| crystal | symmetry | system | functional | ionization potential (IP) [eV] |
|---|---|---|---|---|
| RhAlCl6 | - | Pt_Rh center in a sheet, 1 out of 4 | r²SCAN+rVV10 | 6.39 |
| RaCrS2 | No. 129 | (001) slab, 9.1 Å slab | HSE06 | 3.48 |
| Ba2HgSbBi | No. 36 | (100) slab, 7.4 Å slab | HISS | 3.98 |
| BaLaAgS3 | No. 11 | (010) slab, 8.5 Å slab | LDA | 4.89 |